First-principles data

Calculations on Se(SiMe3)2 adsorbed on α-cristobalite SiO2(101) with 4.9 single silanols per nm² (molecular adsorption, coverage 0.61 nm⁻²) with r²SCAN+rVV10 yield a Q_Bader(adsorbate), net of 0.10 e and an adsorption-induced vacuum level shift of -0.51 eV.
Calculations on the CCHCHCC/Cu(111) adsorption system with rev-vdW-DF2 yield an adsorbate net charge from Bader charge analysis of -1.04 e, an adsorbate-induced work function change, one adsorbate per 0.9 nm² of -0.46 eV and an ω_max of the adsorbate (harmonic) of 3055 cm⁻¹.